Computed values

compound	symmetry	case	functional	DOS near EF (about ±0.2 eV) [states/eV per atom]
(010)-oriented Ti2ZrHf2N5 surface	Imm2	4.4 Å thick	r2SCAN+rVV10	0.552